DFT results

compound & system & theory & remark & Gibbs energy change ΔG for forming the prereaction complex from the separated reactants at 25 °C [kJ mol⁻¹] & Gibbs energy of the transition state relative to the separated reactants (Ge-F forms, Ge-O forms, Ge-Si breaks and H transfer, 25 °C) [kJ/mol] & Gibbs free energy of the product complex relative to the separated reactants at 25 °C [kJ mol⁻¹] \\
\hline
HF-mediated Ge–Si bond scission in the SiGe model cluster GeH₂(SiH₃)-SiH₃ in water & 1 M etchant, +3 explicit H2O, direct reaction, no adduct formed & r²SCAN-D4/SMD//B3LYP-D4 & this method missed its lab check & 29.8 & 169.3 & 30.3 \\